Calculated properties

With r²SCAN+rVV10, we obtain for a gain peak (mostly the bend of OH bonded to Si; the lower in wavenumber of 2 such) in the infrared difference spectrum (after less before, reacting groups only, field normal to the surface, 20 cm-1 line width) of the step O-H* + SiMe3(NC4H8) → O-SiMe2(NC4H8)* + CH4 on amorphous SiO2 surface with 4.1 OH groups per nm² (A_cell = 1.5 nm²) (remark: not checked against measurements; one small patch, and a learned potential made the glass; the product may have lower forms) an increase in IIR per cell, reported as one line of the same peak amplitude of 29 km/mol. Calculations on an In atom (bonded to 6 O; 2.98 Å from the defect) at interstitial H (charge -1; as a hydroxyl; nearest metals Zn at 2.3 Å, Zn at 2.5 Å, In at 2.6 Å, In at 2.6 Å and In at 2.8 Å) in a-InZnO (In:Zn = 1:2) with LAK on r²SCAN geometries (remark: such values missed their lab check, which had only other elements; a learned potential made the glass; it may ionize in a larger cell; metals trap two of the electrons, and in HSE06 such forms are almost never as stable as charge +1; includes a lasting rearrangement of the glass) yield a ¹¹⁵In C_Q of -87 MHz. Calculations on a Hf atom (bonded to 3 N and 5 C, and to 2 O of the surface) of intact adsorbed HfCp(NMe2)3 on clean monoclinic HfO2(001) slab (adsorption density 0.95 nm⁻²) with HSE06 ΔSCF on r²SCAN+rVV10 geometries (remark: its lab check passed, but had no case like this; the surface is metastable, as it has a lower form; partly dissociated, with a bond stretched by over 18%; its calibration, in a metal, may not carry over; a bond of the surface opens; less sure for a transition metal in a compound) yield a BE(Hf 4f7/2) relative to E_vac of the surface prior to adsorption (single-line experimental calibration) of 21.30 eV. With rev-vdW-DF2, we obtain for adsorbed Al(CH3)3 on the aluminum-terminated (110) surface of Al3Ta already bearing 8.6 CH3 per square nanometer (lateral cell area: 1.4 nm²) (remark: this method missed its lab check on clean surfaces; an adsorbed state may be short-lived; it may split as it lands; the layer has a lower arrangement that the search missed; it binds differently on the clean surface) an adsorption energy relative to that on the clean surface (positive = destabilized) of 0.68 eV.